First-principles data

amorphous SiO2 with a surface OH density of 4.1 nm⁻², band of the Si-O stretch of O bonded to Hf and Si (mixed with the antisymmetric Hf-O stretch of O bonded to Hf and Si; Si-O stretch of OH bonded to Si; the lower in wavenumber of 2 such; one mode per cell) at the reacting site after the step O-H* + O-HfCl3* → (O)2HfCl2* + HCl (earlier: HfCl4 binds at O-H and loses Cl as HCl), computational cell 1.5 nm² in area by PBEsol (remark: such values missed their lab check in r2SCAN+rVV10; one small patch, and a learned potential made the glass; the product may have lower forms) -> harmonic normal-mode frequency 966 cm^-1
otherwise hydrogen-terminated Si(110) surface, band of the torsion of SiH bonded to Si (mixed with the bend of H bonded to two Si; one mode per cell) at the reacting site after the step SiH2Cl* → SiH* + HCl(g) (at two bonded surface atoms (Si-SiH2Cl and Si-H)), computational cell 1.3 nm² in area by rev-vdW-DF2 (remark: the product may have lower forms) -> harmonic normal-mode frequency 508 cm^-1
NH2/NH-terminated β-Si3N4(0001) (6.0 NH2 nm⁻², 6.0 NH nm⁻²), band of the antisymmetric deformation of CH3 bonded to N (8 modes per cell) at the reacting site after the step N-H* + HfCp(NMe2)3 → N-Hf(C5H5)(NMe2)2* + HNMe2, computational cell 1.5 nm² in area by r2SCAN+rVV10 (remark: such values missed their lab check in r2SCAN+rVV10; the product may have lower forms) -> ω_harm (intensity-weighted mean) 1482 cm^-1, harmonic wavenumber with deuterium substituted for hydrogen 1066 cm^-1
hydroxylated α-Al2O3(0001), with 15.3 bridging OH per nm², band of the O-H stretch of weakly hydrogen-bonded OH bonded to two Al (2 modes per cell) at the reacting site after the step O-H* + O-MoF5* → (O)2MoF4* + HF (earlier: MoF6 binds at O-H and loses F as HF), 1.4 nm² cell by PBEsol (remark: such values missed their lab check in r2SCAN+rVV10; the product may have lower forms) -> ω_harm (intensity-weighted mean) 3680 cm^-1
hydroxylated monoclinic HfO2(-111) with terminal and bridging OH densities of 2.3 and 2.3 nm⁻² respectively, band of the bend of NH bonded to C and Hf (mixed with the bend of CH bonded to two C; C-C stretch of CH bonded to two C; the higher in wavenumber of 2 such; one mode per cell) at the reacting site after the step OH* + aniline → NHPh* + H2O, computational cell 1.3 nm² in area by rev-vdW-DF2 (remark: such values missed their lab check in r2SCAN+rVV10; the product may have lower forms) -> harmonic normal-mode frequency 1181 cm^-1